Calculated properties

We ran r²SCAN on ordered K$_{0.5}$Li$_{0.5}$NbO$_{2}$ (space group P$\bar{3}$m1, #164) and found that its mean atomic volume is 11 Å3/atom. We ran r²SCAN on NaCa$_{3}$SiS$_{3}$ (space group Pban, #50) and found that its mean atomic volume is 23 Å3/atom. We ran r²SCAN on Ti$_{5}$Re$_{3}$Ru intermetallic (space group P3m1, #156) and found that its mean atomic volume is 15 Å3/atom. We ran r²SCAN on AuScO$_{2}$ (gold scandium oxide) (space group R$\bar{3}$m, #166) and found that its mean atomic volume is 14 Å3/atom. We ran r²SCAN on LuMnVO$_{4}$ (lutetium manganese vanadium oxide) (space group P4$_{1}$22, #91) and found that its mean atomic volume is 12 Å3/atom. We ran HSE06 on Gd7AlTaV7O32 (space group Fmm2) and found that its mean atomic volume is 13 Å3/atom. We ran r²SCAN on Sr2CaNiCu2 (space group Cmcm) and found that its mean atomic volume is 26 Å3/atom. We ran optB88-vdW on Bi7Se11 (space group R-3m) and found that its mean atomic volume is 30 Å3/atom. We ran r²SCAN on LiYH$_{4}$ (lithium yttrium hydride) (space group P2$_{1}$/m, #11) and found that its mean atomic volume is 9 Å3/atom. We ran r²SCAN on La$_{4}$IrCu$_{2}$Si$_{3}$HBr (space group P3m1, #156) and found that its mean atomic volume is 22 Å3/atom. When SrHo$_{2}$Te$_{4}$ (strontium holmium telluride) (space group R$\bar{3}$m, #166) is calculated with r2SCAN+rVV10, the mean atomic volume is 35 Å3/atom. We ran r2SCAN+rVV10 on AgNiVO$_{4}$ (silver nickel vanadium oxide) (space group P4$_{1}$22, #91) and found that its mean atomic volume is 11 Å3/atom.